With DFT (PBEsol), we obtain for TiCrCP [Pm] a mean distance between the phosphorus site and the 6 closest atoms of 2.510 Å.